Q: What does r2SCAN give for an O atom (bonded to 1 In and 2 Ga; 3.52 Å from the defect) at interstitial H (charge -1; as H on metal; nearest metals Ga at 1.5 Å and In at 3.3 Å) in a-InGaZnO<sub>4</sub> (low density, 4.75 g/cc) (remark: such values missed their lab check; a learned potential made the glass; usually not the lowest form at this charge)?
A: The ¹⁷O QCC (C_Q) is 5.37 MHz and the quadrupole asymmetry parameter η is 0.36.